Calculations on Fe4PtNi [Cmmm] with PBEsol+SOC yield a magnetic moment per atom of 1.8 μB/atom.
Calculations on Mg2Co3In [Cmmm] (on the lattice of Mg2Rh3In) with PBEsol (remark: doubtful) yield a magnetic moment per atom of 0.2 μB/atom.
With optB88-vdW, we obtain for ClSeV [P21/m, monoclinic] (remark: doubtful: the result may owe much to the strain of another method's geometry) a magnetic moment per atom of 0.1 μB/atom.
Calculations on Mg4SrEr [I-4m2] with r2SCAN yield a magnetic moment per atom of 0.5 μB/atom.
With PBEsol+SOC, we obtain for CuRu2 [P-6m2, hexagonal] a magnetic moment per atom of 0.1 μB/atom.
Calculations on MnO2Se2Sr2Zn [Cm, monoclinic] with HSEsol yield a magnetic moment per atom of 0.0 μB/atom.
With r²SCAN+rVV10, we obtain for Co2FePt [P4/mmm, tetragonal] a magnetic moment per atom of 1.8 μB/atom.
With r2SCAN, we obtain for AgAuCo4Hf2 [I4/mmm, tetragonal] a magnetic moment per atom of 0.2 μB/atom.
Calculations on BaCaNi2Sb4V2 [C222, orthorhombic] with r²SCAN+rVV10 yield a magnetic moment per atom of 0.3 μB/atom.
Calculations on Al2Co2Ti [I4/mmm, tetragonal] with SCAN+rVV10 (remark: doubtful: it relaxed to a cell whose proportions differ from the given one's by over 8%) yield a magnetic moment per atom of 0.8 μB/atom.
Calculations on CoNbO3 [R-3] with revPBE0 yield a magnetic moment per atom of 0.0 μB/atom.
Calculations on C4Si3V [Cm, monoclinic] with r²SCAN+D3(BJ)-ATM yield a magnetic moment per atom of 0.1 μB/atom.
With r2SCAN, we obtain for DyWO4 [Cmmm] a magnetic moment per atom of 0.7 μB/atom.
Calculations on VZn2 [P6/mmm] (on the lattice of VCu2) with LDA yield a magnetic moment per atom of 0.3 μB/atom.
Calculations on LaMnO6Sb [P312, trigonal] (-3% equibiaxial strain in (10-10), other strain components zero) with HSE06 yield a magnetic moment per atom of 0.3 μB/atom.
Calculations on CaCrF6 [R-3m] (on the lattice of SrCrF6) with PBEsol+SOC yield a magnetic moment per atom of 0.2 μB/atom.